{"compound": "adsorbate-free Mo(110)", "system": "surface Mo atom (bonded to 10 Mo, and to N of the adsorbate; 0.1 Å above the adsorbate-free surface's top heavy atom) beside intact adsorbed (3-aminopropyl)triethoxysilane, adsorbed at a surface density of 0.65 × 10¹⁴ per cm²", "method": "RPBE ΔSCF on r2SCAN+rVV10 geometries", "remark": "its lab check passed, but had no case like this", "core-level Mo 3d5/2 binding energy (from the Fermi level, calibrated to one measured line) [eV]": 227.75, "core-level Mo 3d5/2 binding-energy shift (relative to the substrate's own line) [eV]": -0.15}
{"compound": "MoN", "space_group": "Pnma, No. 62", "system": "vacancy-mediated migration of Nb, Mo-site substitution plus Mo vacancy, b < c < a cell convention", "method": "DFT-r2SCAN", "remark": "not checked against measurements; the perfect host can distort, which makes this less sure", "solute-vacancy binding energy (positive if they attract) [eV]": 0.26}